Calculated properties

short-circuited TiN(111)/HfO$_{2}$(001)/TiN(111) capacitor with a polar Pca2_1 film and Ti-terminated electrodes, 8 cation planes thick, rock-salt TiN strained to fit the film, abrupt single-domain model, polarization counted from cubic fluorite, with 1 O removed for each outermost cation at its top interface, polarized away from the top interface
functional: r²SCAN+rVV10
remark: not checked against measurements; an energy is sensitive to spin; includes any change in the interface's reconstruction
energy change from the stoichiometric interface (relative to O2 at 0 K, uncorrected): 5.77 eV per O removed

ferroelectric orthorhombic (Pca2_1) Hf$_{0.5}$Zr$_{0.5}$O$_{2}$(111) sandwiched between short-circuited Pt(111) electrodes, 6 cation planes thick, ordered alloy, fcc Pt strained to fit the film, abrupt single-domain model, polarization counted from cubic fluorite, with 1 O removed for each outermost cation at its top interface, polarized toward the top interface
functional: r²SCAN+rVV10
remark: not checked against measurements; an electrode reconstructed; the film became polar in the plane at an interface; an electrode reconstructed in the reference capacitor; includes any change in the interface's reconstruction
energy change from the stoichiometric interface (relative to O2 at 0 K, uncorrected): 3.66 eV per O removed